DFT results

harmonic transition-state theory on optB88-vdW//rev-vdW-DF2 predicts that the dissociation of adsorbed IrF6 into adsorbed IrF5 and F on NH-precovered Ir(211) (7.3 NH per nm²) (slab cell with a surface area of 1.09 nm²) (remark: the same calculation in rev-vdW-DF2 missed its lab check on clean surfaces' barriers; includes a transfer of charge that depends on the cell, and is probably overstated; the layer rearranges into a higher form than its reference, and a lower one may exist; may be too fast, as any rise to the separated fragments isn't counted) has a 200 °C forward rate constant, log10(k/s⁻¹) of 2.8, a 300 °C forward rate constant, log10(k/s⁻¹) of 4.3 and a 400 °C forward rate constant, log10(k/s⁻¹) of 5.5. one-shot HSE06 on r2SCAN+rVV10 orbitals and geometries gives a freestanding (010)-oriented nonpolar Pbcn HfO2 thin film with a thickness of 6 cation layers (top and bottom surfaces each with 2 H2O added per 25 Å², Miller indices of the 4.9 × 5.7 × 5.2 Å cell) (remark: not checked against measurements; it may have no barrier to the lower form; sensitive to the arrangement of H; only metastable; the k-mesh can miss a band edge) an IE (higher-E_vac face) of 7.51 eV, a lower of the two faces' vacuum levels minus the valence band edge energy of 7.48 eV, an electron affinity χ on the side with the higher vacuum level of 0.91 eV, an electron affinity of the surface with the lower vacuum level of 0.88 eV and a calculated band gap (counting any surface states) of 6.60 eV. TASK gives a missing O atom near the interface of Al2O3 with 4H-SiC(0001) (0.8 Å into the a-Al2O3 from interface 1, (0001) Si face of 4H-SiC in contact with Al2O3) (remark: one site in one model; one charge is only metastable; includes a wider rearrangement of the stack; the same calculation in HSE06 missed its lab check) an ε(0/-1) − E_VBM, 4H-SiC of 5.12 eV. PBEsol ΔSCF on HSE06 geometries predicts that an O atom (bonded to 2 Si at 1.62 Å with an angle of 141°; 2.0 Å from the defect's centre; 1.8 Å into the amorphous SiO2 from the interface) at a Si dangling bond (backed by two O and one Si) with added F (charge 0; 1.7 Å into the amorphous SiO2 from the interface) in a stack of SiO2 on the (110) surface of Si0.75Ge0.25 constrained in plane to the silicon lattice (remark: atoms' shifts narrowly missed their lab check; one small model of the interface) has a defect-induced shift in the O 1s binding energy of the same atom of 0.18 eV, a contribution of initial-state effects to the oxygen 1s XPS shift compared with the same atom without the defect of 0.13 eV and a final-state relaxation contribution to the O 1s BE shift vs. the same atom with no defect of 0.05 eV. transition-state theory on rev-vdW-DF2//r2SCAN+rVV10 gives the reaction O-Fe(C5H5)* + H2S → O-Fe(SH)* + CpH (co-reactant's ligand exchange; following O-H* + FeCp2 → O-Fe(C5H5)* + CpH; the grafted Fe is bonded to one O and one OH of the surface) on silanol-terminated SiO2(101) in the α-cristobalite structure, αOH = 4.9 OH/nm² (single silanols only) (in-plane supercell area 1.63 nm²) (remark: r2SCAN+rVV10 missed its lab check on barriers; the products lie above the transition state) a log10 of the rate in s⁻¹ per unoccupied site for gas-phase reactant at 1 Torr crossing the barrier at 100 °C of 1.3, a log10 of the rate in s⁻¹ per unoccupied site for gas-phase reactant at 1 Torr crossing the barrier at 200 °C of 1.4, a log10 of the rate in s⁻¹ per unoccupied site for gas-phase reactant at 1 Torr crossing the barrier at 300 °C of 1.6, a log10 of the rate in s⁻¹ per unoccupied site for gas-phase reactant at 1 Torr crossing the barrier at 400 °C of 1.7, a common logarithm of the rate constant in s⁻¹ for the adsorbed reactant to cross the barrier at 100 °C of 6.2 and a common logarithm of the rate constant in s⁻¹ for the adsorbed reactant to cross the barrier at 200 °C of 7.6. PBE0-D3(BJ)/SMD//B3LYP-D4 predicts that aqueous-phase scission of the tantalum–oxygen bond in TaO(OH)2-OTaO(OH)2 (a molecular model for Ta2O5) by H3PO4 (1 further explicit water, [etchant] = 1 M, path with the metal binding the incoming group first) (remark: this method missed its lab check; the change with temperature is unreliable; the metal has fewer neighbors than in many solids, so may react far more easily than its film; the metal may hold too few waters; ωB97M-V's barriers on metals are below measured ones; forms with a further bridge, which can be much lower, were left out) has a log10 of the reaction rate per bond in 1/s from the Eyring equation at 80 °C with 1 M etchant of 4.3 and a log10 of the reaction rate per bond in 1/s from the Eyring equation at 160 °C with 1 M etchant of 5.8. r2SCAN+rVV10 predicts that a top Zr atom (originally bonded to 6 F) carrying 3 I (the surface has 3 F fewer) on non-crystalline ZrF4 (1.39 nm² slab cell) (remark: one site of one small amorphous model) has a net Bader charge on the Zr atom of 2.53 e, a total Bader charge of the ligands of -1.40 e, an outward atomic displacement of Zr of 0.05 Å, a shortest bond distance from the Zr atom to the surface of 2.00 Å and a number of remaining Zr–surface bonds of 4. r²SCAN gives an O atom (bonded to 3 In; 3.19 Å from the defect) at interstitial H (charge -1; as H on metal; nearest metals Zn at 1.6 Å, In at 1.9 Å, In at 3.0 Å, In at 3.4 Å and In at 3.5 Å) in amorphous multicomponent oxide with In, Ga and Zn cations in a mole ratio of 3:1:1 (remark: such values missed their lab check; a learned potential made the glass; usually not the lowest form at this charge) an oxygen-17 quadrupolar coupling C_Q of 3.76 MHz and an electric field gradient asymmetry parameter of 0.70. B3LYP-D4/C-PCM gives the intermediate in the aqueous cleavage of the P-O bond of PO(OH)2-OPO(OH)2 (a cluster model of phosphosilicate glass) by H3PO4 (3 further explicit waters, etchant at 1 mol/L, associative path; at this point: adduct) a length of the P–O bond to the leaving group of 1.771 Å. r²SCAN gives a Zn atom (bonded to 4 O; to 5 O without the defect; 3.51 Å from the defect) at an O vacancy with one H 4.2 Å away (charge -1; as H on metal; the missing O was bonded to 1 Ga and 3 Zn; the metals nearest to the vacant site are Zn at 1.4 Å, Zn at 1.4 Å, Zn at 1.6 Å, Zn at 3.4 Å and Zn at 3.4 Å) in amorphous multicomponent oxide with In, Ga and Zn cations in a mole ratio of 1:3:6 (remark: such values missed their lab check; a learned potential made the glass; metals trap two of the electrons, and in HSE06 such forms are almost never as stable as charge +1) a ⁶⁷Zn quadrupole coupling C_Q (eQV_zz/h) of -26.4 MHz and an electric field gradient asymmetry parameter of 0.70. PBEsol on HSE06 geometries gives an N dangling bond (backed by two Si) (charge 0; spin moment 1 μB; 3.4 Å into the amorphous Si3N4 from the interface at the N face (000-1) of Al0.25Ga0.75N; nearest its centre are N at 0.0 Å, Si at 1.7 Å and Si at 1.8 Å) in a stack of Al0.25Ga0.75N with Si3N4 films on its polar faces (remark: atoms' shifts narrowly missed their lab check; one small model of the interface) a defect-induced N 1s core-level binding energy shift (initial-state approximation, single atom at 2.8 Å from the defect centre, lower-valued of 2 groups there) of -0.12 eV, a change in N 1s binding energy on introducing the defect (initial-state model, single atom, higher in value of 2 kinds of site 2.8 Å from the defect centre) of 0.07 eV, a defect-induced Si 2p core-level binding-energy shift without final-state effects, for an individual atom 3.0 Å from the defect centre of -0.09 eV, a defect-induced N 1s core-level binding-energy shift without final-state effects, for an individual atom 3.0 Å from the defect centre of -0.11 eV, a defect-induced Si 2p core-level binding-energy shift without final-state effects, for an individual atom 3.1 Å from the defect centre of 0.01 eV and a defect-induced N 1s core-level binding-energy shift without final-state effects, for an individual atom 3.2 Å from the defect centre of -0.07 eV. RPBE//r2SCAN+rVV10 predicts that the etch reaction BaF2(s) + 2 HCl(g) → BaCl2(g) + 2 HF(g) of BaF2 bulk (space group Fm-3m) (remark: only r2SCAN+rVV10 has a lab check's verdict) has an overall energy of reaction per atom etched of 2.44 eV. r2SCAN+rVV10 predicts that the band of the antisymmetric Si-C stretch of CH3 bonded to Si (mixed with the rock of CH3 bonded to Si; the lower in wavenumber of 2 such; 2 modes per cell) at the reacting site after the step SiMe3Cl → SiMe3* + Cl* on clean TiN(100) slab (1.2 nm² per periodic cell) (remark: such values missed their lab check in r2SCAN+rVV10; the product may have lower forms) has a lower end of the band's harmonic frequency range of 662 cm⁻¹ and a harmonic vibrational frequency of the band's highest mode of 671 cm⁻¹. HISS predicts that O_i near the SiO2/GaN(1-100) interface (host a-SiO2, depth from interface 1: 0.5 Å, bonded neighbors: 2 Si at q = 0, 2 Si at q = -2) (remark: one site in one model; a metastable level in HSE06; the defect moves or rebonds away from this site; not converged with the cell's size; the same calculation in HSE06 missed its lab check) has an ε(-1/-2) − E_VBM, GaN of 2.78 eV. optB88-vdW//rev-vdW-DF2 predicts that PtCl2(CO)2 adsorbed on Si-terminated PtSi(011) (axes b < a < c) precovered with 3.8 CH3 per nm² (slab cell with a surface area of 1.58 nm²) (remark: the same calculation in rev-vdW-DF2 missed its lab check on clean surfaces; the layer rearranges into a higher form than its reference, and a lower one may exist; an adsorbed state may be short-lived; it may split as it lands) has an adsorption energy E_ads (negative = bound) of -0.67 eV. optB88-vdW//rev-vdW-DF2 gives the bond-breaking step CH3NH* → CH3* + NH* on η2-CuAl(001) (b < c < a) terminated in Al/Cu (remark: not checked against measurements) a reaction energy relative to isolated adsorbed species, without coadsorbate interactions of -0.16 eV.